Y5SbTe4 (space group I4/mmm)
functional: r2SCAN+rVV10
interband contribution to ε2 at 3 eV: 5.2
interband contribution to ε2 at 5 eV: 8.6

MnCdCl4 (space group R-3m)
functional: r2SCAN+U+rVV10
magnetisation μ0M: 0.41 T

YCrTeO6 (space group P-31c)
functional: r2SCAN+U
max. atomic-sphere spin moment ms: 2.42 μ_B

Y4AsTeSe2 (space group P2/m)
functional: r2SCAN+rVV10
interband contribution to ε2 at 0.5 eV: 34
interband contribution to ε2 at 0.75 eV: 10
interband contribution to ε2 at 1 eV: 13
interband contribution to ε2 at 1.25 eV: 13
interband contribution to ε2 at 1.5 eV: 6.5
interband contribution to ε2 at 2 eV: 3.0

GaAgRuLa2 (space group P21/m)
functional: r2SCAN meta-GGA
perceptual lightness L*: 80
CIELAB a* (+ red, − green): 1
CIE 1976 b* coordinate: 2
C* (CIELAB color): 3

AuRuNb2 (space group P4/mmm)
functional: r2SCAN meta-GGA
zz component of the Nb electric-field-gradient tensor in its principal axis system: 1.76 ×10²¹ V/m²
η of the EFG at Nb: 0.00
size of the Nb NMR quadrupolar coupling CQ: 13.6 MHz
highest pure quadrupole resonance frequency of niobium: 2.27 MHz
zz component of the Ru electric-field-gradient tensor in its principal axis system: 7.55 ×10²¹ V/m²
η of the EFG at Ru: 0.00

Au2Ag3Ba3 (space group Cmcm)
functional: r2SCAN meta-GGA
density of electronic states at εF: 0.45 per eV per atom

Cu11Ba6F34 (space group P-1)
functional: r2SCAN meta-GGA
convex hull distance ΔE_hull: 0.0 meV atom⁻¹
E_coh: 4.36 eV per atom
ρ_calc: 5.21 g/cm³

LiNaAs2S4 (space group P1)
functional: HSE06 hybrid DFT
theoretical energy band gap: 2.12 eV

C24H32FeN2O10 (space group P-1)
functional: r2SCAN+rVV10
magnetisation μ0M: 0.077 T

EuFe2Se4O12 (space group P2/m)
functional: r2SCAN+U
nearest-neighbour bond length d(Se–O): 1.68 Å
nearest-neighbour bond length d(Fe–O): 1.97 Å
nearest-neighbour bond length d(Eu–O): 2.50 Å

CsTlTiI6 (space group P312)
functional: r2SCAN+rVV10
nearest-neighbour bond length d(Ti–I): 2.76 Å
nearest-neighbour bond length d(Tl–I): 3.39 Å
nearest-neighbour bond length d(Cs–I): 3.72 Å